At the r2SCAN+rVV10 level, a free-standing (001) film of 6 cation layers cut from polar orthorhombic (Pca21) ZrO2 (polar axis c, 1×2 cell, with 2 × (OH⁻ added on the positive face and H⁺ added on the negative face), doped with 2 In for Zr and 1 O vacancy per 53 Å² cell, dopants in the middle layers) (remark: not checked against measurements) shows a site-averaged indium effective coordination number of 5.65, a mean In bond distance of 2.178 Å, an average Bader charge on the indium atoms of 1.96 e, a d_min(In–In) of 3.37 Å, a distance from the O vacancy to the nearest In atom of 2.00 Å and an average change in host bond vectors far from the dopant sites of 0.14 Å.